DFT results

Crystal	Space group	System	Theory	Density of states within about 0.4 eV of the Fermi energy [states/eV per atom]
Ti$_5$Te	Cmmm, #65	neutral O interstitial defect (O$_{\mathrm{i}}$), 36-atom supercell	BEEF-vdW	1.264